Calculated properties

MACE-MPA-0 (machine-learned potential) run on silver zinc aluminum telluride (AgZn2AlTe4) (I-42m) finished: C44 = 24.09 GPa, Poisson's ratio (Voigt–Reuss–Hill average) = 0.318, polycrystalline P-wave velocity = 3.489 km/s, polycrystalline transverse sound velocity = 1.801 km/s, elastic-constant Debye temperature T_D = 191.7 K
PBEsol run on rubidium potassium lithium arsenide (Rb3K2LiAs2) (R-3m), keeping the Rb3K2LiSb2 lattice finished: compression modulus = 7 GPa